DFT results

According to r2SCAN meta-GGA, InBiS2 [C2/c] has an enthalpy of formation of -0.52 eV/atom.
At the PET-OMat-S (machine-learned potential) level, VRuFeIn [F-43m] shows a cell volume per atom of 14.4 Å³ per atom.
At the DFT-LDA level, Cd3PbS3Se [Amm2] shows a conduction-band effective mass of 0.19 mₑ.
At the GLLB-SC level, CsO2Cl [Cmcm] ((100) biaxial strain, ε∥ = +3%, ε⊥ = 0) (remark: doubtful: the differences between the cells may be largely numerical noise or rounding) shows a direction-averaged hole mass mh (harmonic mean) of 2.907 mₑ.
According to r2SCAN meta-GGA, Sc4P2SbAsO16 [Immm] (+2.4% uniaxial strain along [010], other dimensions held) has a threshold energy for strong absorption (10 per micrometer) of 4.998 eV, an optical reflectivity at a wavelength of 589 nm of 12.66 %, a refractive index at 589 nm of 2.105, an Im(ñ) at 589 nm of 0.004, a refractive index at 193 nm of 2.154 and an Im(ñ) at 193 nm of 0.890.
According to DFT-LDA, Sc6Zn5Si [Cmmm] has an enthalpy of formation of -0.49 eV/atom.
At the PBEsol+DMFT level, HfPd8 [I4/mmm] shows a long-time d-shell moment in the paramagnet (maximum over sites) of 0.042 Bohr magnetons, a maximum instantaneous local moment of a d shell of 0.703 Bohr magnetons and a quasiparticle mass enhancement of 1.083.
According to DFT (PBEsol), ScCuHf2N4 [Cmcm] has a mass per unit volume of 9.576 g/cm3, a mean distance to the closest neighbouring atom of 2.055 Å, a lattice constant a of 3.148 Å, a unit-cell parameter b of 10.45 Å, a unit-cell edge length c of 11.00 Å and a mean bond length between the Sc site and its 2 nearest neighbours of 2.150 Å.
At the DFT (PBEsol) level, Pt4Ag3Sn [I4/mmm] shows a cell volume per atom of 16.1 Å³ per atom.
At the WC level, SnZrO3 [Amm2] shows a direction-averaged hole mass mh (harmonic mean) of 0.537 mₑ.
According to SOGGA, Pd8CuAuIn6 [I4/mmm] has an average DOS within approximately ±0.4 eV of the Fermi level of 0.362 states/eV per atom.
At the DFT (PBEsol) level, In2Al3PAs4 [Imm2] (+1% biaxial strain in the (001) plane) shows a longest Al–neighbour distance in the first coordination sphere of 2.487 Å and a perpendicular strain ε⊥ along the (001) normal of -1.098 %.
At the PET-OMat-S (machine-learned potential) level, FePt5 [C2/m] shows an enthalpy of formation of -0.14 eV/atom.
According to r2SCAN+rVV10, ordered Sn0.5Si4.5C [P3m1] has an average DOS within approximately ±0.4 eV of the Fermi level of 0.128 states/eV per atom.
At the DFT (PBEsol) level, Ca2Au2AsSb [P3m1] shows a lattice constant a of 4.522 Å, a mass per unit volume of 8.184 g/cm3 and a mean distance to the closest neighbouring atom of 2.798 Å.
According to DFT (PBEsol), Ca2TaZrO6 [R3] has an average DOS within approximately ±0.2 eV of the Fermi level of 0.292 states/eV per atom.